| Formula | Space group | System | Theory | Moles of Li atoms taken up per mole of host formula units |
|---|---|---|---|---|
| Sc₂Mo₃O₁₂ (scandium molybdate) | Pbcn | element: Li | the filling of voids (r²SCAN) | 0.5 |